Calculated properties

EAM (force field) predicts that the (110) surface plane of L10 CoNi [P4/mmm, no. 123] (6.9 Å thick layer) has a surface energy γ of 2.76 J m-2.
PBEsol predicts that Mg on the In site in cubic Bi1 In1 Sn1 [F4̄3m, no. 216] (1 of 8 replaced) has a density of electronic states g(E) within roughly 0.4 eV on either side of the Fermi level of 0.456 states/eV per atom.
HSE06 gives monoclinic Ba3 Mo1 O6 [C2/m, no. 12] a shortest nearest-neighbor distance of 1.915 Å.
MS-PBEl predicts that the (101̄0) surface plane of hexagonal Ga1 La1 Rh1 [P6̄2m, no. 189] (18.4 Å thick layer) (remark: doubtful: it includes the strain energy of another functional's geometry) has a surface energy γ of 1.08 J m-2.